Q: What does r2SCAN meta-GGA give for As4Te3 (space group R-3m)?
A: The unit-cell edge length a is 3.995 Å, the lattice parameter c is 40.38 Å, the mass per unit volume is 6.092 g/cm³, the average distance from each atom to its closest neighbor is 2.779 Å, the minimum first-shell distance around Te is 2.813 Å and the distance from tellurium to the furthest atom in its first coordination sphere is 2.979 Å.

Task: estimate the evGW@r²SCAN result for Zn2PbMg3S6 (space group P1, no. 1) (constrained to the Mg3HgZn2S6 lattice).
Answer: calculated band gap 3.0 eV